At the VASP (PBEsol, Makov-Payne) level, 3-fold VO beside the dopant in La-doped polar HfO2 with Δμ(O) = −2 eV shows a depth of the first electron of 1.45 eV, a relaxation energy of the first electron of 0.964 eV, an optical depth of the first electron of 2.42 eV, a correlation energy U of 0.544 eV and a binding energy of 1.63 eV.
According to our DFT code (r2SCAN, Freysoldt), complex of a 4-fold coordinated vacancy with neighboring Ti and La atoms in Y2O3 for Δμ(O) = −4 eV has a depth of the first electron of 2.16 eV, a relaxation energy of the first electron of 1.02 eV, a correlation energy U of 0.612 eV and a binding energy of 0.614 eV.
According to VASP (HSE06 single points, Freysoldt), F on a fourfold site next to Ge and Sr in ZrO2 at a relative chemical potential Δμ(O) of −3 eV has a depth of the first electron of 1.14 eV and an optical depth of the first electron of 2.70 eV.